Computed values

Task: estimate the r2SCAN meta-GGA result for Ti3Rh3Ge2Si [P-62m].
Answer: R(450 nm) 54 %, R(550 nm) 50 %, R(633 nm) 51 % and R(650 nm) 51 %

Task: estimate the r2SCAN meta-GGA result for YMg₄Pd₁₅ [P4/mmm].
Answer: R(450 nm) 58 %, R(550 nm) 53 %, R(633 nm) 54 % and R(650 nm) 54 %

Q: What does r2SCAN meta-GGA give for Hf₃Ru₃SiP₂ [P6̄2m]?
A: The R(450 nm) is 50 %, the R(550 nm) is 54 %, the R(633 nm) is 50 % and the R(650 nm) is 50 %.

Q: What does r2SCAN+rVV10 give for CaAc2InN [P4/mmm]?
A: The R(450 nm) is 44 %, the R(550 nm) is 45 %, the R(633 nm) is 46 % and the R(650 nm) is 46 %.

Q: What does r2SCAN meta-GGA give for Mg₃Rh₂Ag₃ [P6̄2m]?
A: The R(450 nm) is 56 %, the R(550 nm) is 54 %, the R(633 nm) is 63 % and the R(650 nm) is 64 %.

Task: estimate the r2SCAN meta-GGA result for Sc₂HfZr₆ [C2/m].
Answer: R(450 nm) 56 %, R(550 nm) 59 %, R(633 nm) 60 % and R(650 nm) 59 %

Q: What does r2SCAN meta-GGA give for ErCoGe₂ [Cmcm]?
A: The R(450 nm) is 41 %, the R(550 nm) is 38 %, the R(633 nm) is 42 % and the R(650 nm) is 44 %.

Q: What does r2SCAN meta-GGA give for BaAu₂ZnSn [I4̄m2]?
A: The R(450 nm) is 65 %, the R(550 nm) is 60 %, the R(633 nm) is 65 % and the R(650 nm) is 66 %.

Task: estimate the r2SCAN meta-GGA result for Sr₂AgZn₆Al [C2/m].
Answer: R(450 nm) 63 %, R(550 nm) 66 %, R(633 nm) 67 % and R(650 nm) 67 %

Task: estimate the r2SCAN meta-GGA result for Ba3Pd4Sn2 [C2/m].
Answer: R(450 nm) 39 %, R(550 nm) 44 %, R(633 nm) 47 % and R(650 nm) 47 %

Q: What does r2SCAN meta-GGA give for Sc2Pt3In [P-3m1]?
A: The R(450 nm) is 28 %, the R(550 nm) is 48 %, the R(633 nm) is 67 % and the R(650 nm) is 70 %.

Q: What does r2SCAN meta-GGA give for Pd₃AgHg₂ [Cmmm]?
A: The R(450 nm) is 52 %, the R(550 nm) is 54 %, the R(633 nm) is 58 % and the R(650 nm) is 59 %.

Task: estimate the r2SCAN meta-GGA result for La2CoNiC [P4/mmm].
Answer: R(450 nm) 47 %, R(550 nm) 54 %, R(633 nm) 57 % and R(650 nm) 57 %

Q: What does r2SCAN meta-GGA give for Ce₂RhN₃ [Immm]?
A: The R(450 nm) is 37 %, the R(550 nm) is 36 %, the R(633 nm) is 49 % and the R(650 nm) is 49 %.

Q: What does r2SCAN meta-GGA give for ordered MgIn₀.₅Ga₀.₅ [P4/mmm]?
A: The R(450 nm) is 81 %, the R(550 nm) is 77 %, the R(633 nm) is 67 % and the R(650 nm) is 68 %.

Q: What does r2SCAN meta-GGA give for Ta₂RuAu [I4/mmm]?
A: The R(450 nm) is 56 %, the R(550 nm) is 63 %, the R(633 nm) is 62 % and the R(650 nm) is 62 %.

Q: What does r2SCAN meta-GGA give for MgRh5Zn6 [Immm]?
A: The R(450 nm) is 52 %, the R(550 nm) is 57 %, the R(633 nm) is 60 % and the R(650 nm) is 60 %.

Q: What does r2SCAN meta-GGA give for Ba₂Ag₃InSn₄ [P4̄m2]?
A: The R(450 nm) is 51 %, the R(550 nm) is 51 %, the R(633 nm) is 49 % and the R(650 nm) is 49 %.

Q: What does r2SCAN meta-GGA give for Zr₂Cu₇ [C2/m]?
A: The R(450 nm) is 52 %, the R(550 nm) is 56 %, the R(633 nm) is 60 % and the R(650 nm) is 62 %.

Task: estimate the r2SCAN meta-GGA result for BaPd₂As₂ [I4/mmm].
Answer: R(450 nm) 35 %, R(550 nm) 42 %, R(633 nm) 44 % and R(650 nm) 44 %

Q: What does r2SCAN meta-GGA give for Pt₅ZnAl₂ [Cmmm]?
A: The R(450 nm) is 59 %, the R(550 nm) is 56 %, the R(633 nm) is 57 % and the R(650 nm) is 58 %.

Q: What does r2SCAN meta-GGA give for Rh₃GaAl₂ [P4/mmm]?
A: The R(450 nm) is 44 %, the R(550 nm) is 42 %, the R(633 nm) is 46 % and the R(650 nm) is 46 %.

Q: What does r2SCAN meta-GGA give for Pt₂Si (diplatinum silicide) [I4/mmm]?
A: The R(450 nm) is 58 %, the R(550 nm) is 61 %, the R(633 nm) is 64 % and the R(650 nm) is 64 %.

Task: estimate the r2SCAN meta-GGA result for ordered W₀.₅Mo₀.₅Rh [Pmm2].
Answer: R(450 nm) 62 %, R(550 nm) 59 %, R(633 nm) 56 % and R(650 nm) 56 %